Simulation summary

Formula, Symmetry, System, Theory, Lowest zone-centre optic mode frequency (negative when imaginary) [cm^-1]
Mo₄WRu₃, "P4/mmm, no. 123", -, PBEsol, -37.04
PtSSe, "C2/m, no. 12", -, optPBE-vdW, 93.35
Ca₆Sn₂O, "Fm-3m, no. 225", -, HSE06, 41.56
Nb₄Co, "I4/m, no. 87", -, r2SCAN, 128.9
InGa3AsSb3, R3m, -, PET-OMat-S (machine-learned potential), 30.93
Hf₃S₂Se₃Te, "P3m1, no. 156", -, r2SCAN+rVV10, 17.55
BeHg₄SSe₄, "R3m, no. 160", -, MACE-MPA-0 (machine-learned potential), 15.77
Hf₃TiIn, "Imm2, no. 44", +1% uniaxial strain along [100], MACE-MPA-0 (machine-learned potential), 53.42